Task: estimate the PBEsol+DMFT result for Ni [Fm-3m] (+1.5% biaxial strain in the (110) plane, other dimensions held).
Answer: largest screened d-shell local moment in the paramagnetic phase 0.328 μB, max. d-shell μ_inst 1.041 μB and mass enhancement m*/m 2.308

Task: estimate the r2SCAN+rVV10 result for intermetallic Mn2FeNi9 [P-3m1].
Answer: net magnetization 1.37 μB per atom

Q: What does r2SCAN+rVV10 give for alpha-germanium selenide [Pnma] (pressure: 2 GPa)?
A: The volumetric mass density is 5.643 g cm⁻³, the avg. NN distance rNN is 2.550 Å and the smallest separation between any germanium atom and another atom is 2.550 Å.
As measured, GeSe (orthorhombic, Pnma) at ambient pressure has a density of 5.56 g/cm³.

Q: What does mTASK give for Y2Co6Al3B [P-6m2] (on the lattice of Y2Ir6Al3B)?
A: The net magnetization is 0.66 μB per atom.

Task: estimate the PBEsol+D3 result for RbLaS2 (rubidium lanthanum sulfide) [R-3m].
Answer: second-order elastic constant C13 23.72 GPa, second-order elastic constant C33 64.68 GPa, second-order elastic constant C44 22.38 GPa, isotropic Poisson ratio (VRH) 0.257, longitudinal sound velocity vl (polycrystalline) 4.202 km s⁻¹ and transverse wave speed cT in a polycrystalline solid 2.402 km s⁻¹

Q: What does optPBE-vdW give for cubic BaFeO3 [Pm-3m] (-2.4% [111] uniaxial strain)?
A: The theoretical bandgap energy is 0.00 eV.

Task: estimate the PBEsol+D3(BJ) result for Sr3Al2O6 (tristrontium aluminate) [I4/mmm] (+2.4% (100) biaxial strain, out-of-plane dimension fixed).
Answer: electron effective mass 0.49 mₑ

Task: estimate the SCAN result for RbPbBr3 (rubidium lead bromide) [Pnma].
Answer: cell volume per atom 35.3 Å3/atom

Task: estimate the BEEF-vdW result for InBPSb [P3m1].
Answer: B0 67 GPa

Q: What does DFT-HSE06 give for CaRhF6 [R-3]?
A: The net magnetization is 0.12 μB per atom.

Task: estimate the SG4 result for intermetallic NbIr3Al2 [P4/mmm] (remark: without LO-TO splitting).
Answer: highest phonon wavenumber at q = 0 (without LO–TO splitting) 409 cm^-1

Q: What does PET-OMat-S (machine-learned potential) give for SrPd5Ge2 (strontium palladium germanide) [Immm]?
A: The G_Hill is 39.90 GPa, the Hill-averaged Young's modulus is 105.5 GPa, the isotropic Poisson ratio (VRH) is 0.323, the longitudinal sound velocity vl (polycrystalline) is 4.198 km s⁻¹, the transverse wave speed cT in a polycrystalline solid is 2.148 km s⁻¹ and the elastic-constant Debye temperature TD is 271.6 K.